Computed values

Compound  Symmetry  System  Method  Result  experiment
Hf2 Ni1 Si4 Ta1  #25  -  DFT (PBEsol)  average volume per atom 15.3 Å³/atom  -
Hf1 Se4 Te1  #12  -  evGW0@r2SCAN  theoretical electronic band gap 1.08 eV  -
Cu2 Mg4 Pd1  #166  -  PET-OMat-S (machine-learned potential)  heat of formation -0.25 eV per atom  -
B6 V5  #65  +2.4% biaxial strain in the (001) plane, other dimensions held  r2SCAN meta-GGA  average nearest-neighbor distance 2.007 Å; shortest V nearest-neighbour distance 2.237 Å; longest V bond length in the first coordination shell 2.377 Å  -
wurtzite-stannite Cu2CdGeS4  Pmn21  -1% biaxial strain in the (010) plane  N12  theoretical electronic band gap 0.84 eV  unstrained Cu2CdGeS4 (orthorhombic, Pmn21): band gap 2.05 eV
Ag2 Ge1 O4 Pb1  #23  -  r2SCAN meta-GGA  average volume per atom 14.8 Å³/atom  -
LuPd5Al4  P4/mmm  -  PET-OMat-S (machine-learned potential)  bulk modulus B$_0$ 132 GPa  -
Hf1 N3 Ti2  #12  +0.5% biaxial strain in the (010) plane  r2SCAN meta-GGA  cell parameter a 9.763 Å; b-axis length 4.339 Å; lattice parameter c 6.191 Å; ρ 8.432 g/cm^3; average nearest-neighbor distance 2.124 Å; shortest Ti nearest-neighbour distance 2.077 Å  -